crystal, space group, system, functional, remark, result
cubic GaN(110) surface, -, 9.6 Å thick layer, vdW-DF, doubtful: it includes the strain energy of another functional's geometry, surface energy γ 1.80 J m⁻²
trigonal ordered CdSe0.5Te0.5, "P3m1, No. 156", "point defect Sb_Te, sublattice concentration 1/9", r²SCAN, "doubtful: the moment doesn't fit the electron count, so bands are partly filled on this k-mesh", total spin magnetic moment of the cell 0.500 μ_B; largest atomic spin magnetic moment 0.100 μ_B
monoclinic O4SiTi, "P2/c, No. 13", -, GGA-PBEsol, -, cell parameter a 5.159 Å; lattice parameter b 5.176 Å; lattice constant c 5.126 Å; crystal density 3.905 g/cm³; mean nearest-neighbor separation 1.812 Å; interaxial angle β in the conventional cell 119.6 degrees
orthorhombic ordered In0.4Ga0.2Al0.4Sb(100) surface, "Imm2, No. 44", 4.5 Å thick layer, GGA-PBEsol, -, ionization potential 4.90 eV
monoclinic Hf2In2O7(010) surface, "C2/m, No. 12", 4.5 Å thick layer, HSE06@PBE, -, theoretical lowest direct band-gap energy E_dir 4.189 eV
orthorhombic FeNi, "Cmmm, No. 65", "point defect Ru_Fe (site 1 of 2), sublattice concentration 1/18", GGA-PBE, -, ΔE_sub 0.46 eV
Rh, -, "(0001) surface slab, approximately 11 Å thick, with Pd on the outermost Rh sites", LDA, -, theoretical electronic band gap 0.00 eV
Cd2ZnCl6, C2/m, -, PBE+D3(BJ), -, lowest zone-centre optic mode frequency (negative when imaginary) 34.28 cm-1
orthorhombic ordered Hf0.75Zr0.25O2, "Amm2, No. 38", -, HSE06@PBE, -, theoretical largest spacing between adjacent energy levels near the Fermi level 6.377 eV; theoretical energy of the lowest unoccupied state relative to the highest occupied state 6.377 eV
trigonal CNbTa, "P3m1, No. 156", "Nb-site vanadium, 11.1% V-doped", GGA-PBEsol, -, density of states N(E) averaged over approximately E_F ± 0.4 eV 0.391 states/eV per atom
wurtzite InSb(10-10) surface, "P6_3mc, No. 186", 8.0 Å thick layer, PET-MAD-S 1.6 (machine-learned potential), -, surface energy γ 0.39 J m⁻²
monoclinic MoO8TaV2, "Cm, No. 8", -, AM05+U, -, largest atomic spin magnetic moment 1.863 μ_B